| formula | space group | system | experiment | functional | remark | E_surf [J/m²] |
|---|---|---|---|---|---|---|
| trigonal AlGaScN3 | P3m1, No. 156 | (11-20) slab, 4.8 Å slab | - | r²SCAN | - | 1.8 |
| LiSbO3 | R-3 | (11-20) surface, 5.2 Å film | - | r²SCAN | - | 1.1 |
| half-Heusler MgCuBi | F-43m | (110) surface, 9.0 Å film | - | PBE+D3(BJ) | doubtful: it includes the strain energy of another functional's geometry | 0.9 |
| wurtzite InAs | - | (10-10) slab, 7.4 Å slab | InAs (F-43m): surface energy 0.43 J/m² (single crystal, (110) face, indentation) | PET-OMat-S (machine-learned potential) | - | 0.4 |
| monoclinic AlGaInP3 | Cm, No. 8 | (010) slab, 7.9 Å slab | - | GGA-PBEsol | - | 0.8 |
| hcp Na | - | (0001) slab, 12.4 Å slab | Na (Im-3m): mean surface energy 0.28 J/m² | PBEsol+D3(BJ) | - | 0.4 |
| ilmenite-type SnMgO3 | R-3, No. 148 | (0001) slab, 13.9 Å slab | - | DFT-LDA | - | 1.2 |
| monoclinic Ti2SiGe | C2/m, No. 12 | (100) slab, 6.5 Å slab | - | GGA-PBEsol | - | 1.2 |
| Zr3Ga2 | P4/mbm | (100) surface, 11.0 Å film | - | PET-OMat-S (machine-learned potential) | - | 1.9 |
| monoclinic AlGa3P3As | Cm, No. 8 | (010) slab, 7.9 Å slab | - | DFT-LDA | doubtful: it includes the strain energy of another functional's geometry | 0.9 |
| orthorhombic ZnMgO2 | Cmmm, No. 65 | (100) slab, 7.8 Å slab | - | GGA-PBE | doubtful: it includes the strain energy of another functional's geometry | 3.0 |
| monoclinic ZrHf5N6 | C2/m, No. 12 | (100) slab, 4.8 Å slab | - | r²SCAN | doubtful: it includes the strain energy of another functional's geometry | 3.1 |
| monoclinic GaCsSe3 | P21/c, No. 14 | (010) slab, 6.4 Å slab | - | PET-OMAD-S (machine-learned potential) | - | 0.1 |
| tetragonal SrBaSi4 | I-4m2, No. 119 | (100) slab, 4.5 Å slab | - | GGA-PBEsol | - | 0.8 |
| tetragonal KCsH2F4 | I422, No. 97 | (100) slab, 8.9 Å slab | - | PET-MAD-S 1.6 (machine-learned potential) | doubtful: the cells may differ in a second way, such as a distortion that only some of them made, so their differences needn't come from the stated change | 0.1 |
| tetragonal Cu2SrS2 | I4/mmm, No. 139 | (100) slab, 11.2 Å slab | - | PET-OMat-S (machine-learned potential) | - | 0.8 |
| tetragonal IrScSi3 | I4mm, No. 107 | (100) slab, 4.1 Å slab | - | GGA-PBEsol | - | 1.4 |
| tetragonal TiZrSr2O6 | I4/m, No. 87 | (100) slab, 8.4 Å slab | - | r2SCAN+D3(BJ) | doubtful: it includes the strain energy of another functional's geometry | 1.5 |
| tetragonal Li4NH | I41/a, No. 88 | (110) slab, 8.5 Å slab | - | GGA-PBEsol | - | 0.9 |
| hexagonal IrMn3 | P63/mmc, No. 194 | (0001) slab, 8.0 Å slab | - | WC | doubtful: it includes the strain energy of another functional's geometry | 3.0 |
| monoclinic NiFeP4 | P2/m, No. 10 | (110) slab, 7.5 Å slab | - | DFT-LDA | doubtful: it includes the strain energy of another functional's geometry | 1.2 |
| MgZn4O5 | I-4 | (100) surface, 3.6 Å film | - | r²SCAN | doubtful: it includes the strain energy of another functional's geometry | 1.9 |
| monoclinic CoIrGeSi | P21, No. 4 | (100) slab, 14.1 Å slab | - | revPBE | doubtful: it includes the strain energy of another functional's geometry | 1.2 |
| monoclinic NiFeB2 | P21/m, No. 11 | (010) slab, 4.5 Å slab | - | GGA-PBE | doubtful | 3.0 |
| cubic AlN | F-43m, No. 216 | (110) slab, 12.4 Å slab | - | GGA-PBE | - | 2.2 |
| orthorhombic CaBaSi4 | C2221, No. 20 | (110) slab, 19.5 Å slab | - | GGA-PBEsol | - | 0.8 |
| rock-salt HfN | Fm-3m, No. 225 | (001) slab, 11.3 Å slab | - | GGA-PBEsol | - | 1.7 |
| orthorhombic Mo2W2Nb | Fmmm, No. 69 | (010) slab, 6.7 Å slab | - | GGA-PBEsol | - | 3.3 |
| rock-salt LiCl | - | (110) slab, 5.4 Å slab | - | GGA-PBE | doubtful: it includes the strain energy of another functional's geometry | 0.4 |
| monoclinic AlGa3N4 | Cm, No. 8 | (010) slab, 4.7 Å slab | - | DFT-LDA | doubtful: it includes the strain energy of another functional's geometry | 2.3 |
| MnP-type IrSi | Pnma, No. 62 | (001) slab, 12.6 Å slab | - | WC | doubtful: it includes the strain energy of another functional's geometry | 2.4 |
| rutile TiO2 | P42/mnm | (001) surface, 8.8 Å film | TiO2 (rutile, P42/mnm): mean surface energy 2.2 J/m² (calorimetry) | GGA-PBEsol | doubtful: it includes the strain energy of another functional's geometry | 1.3 |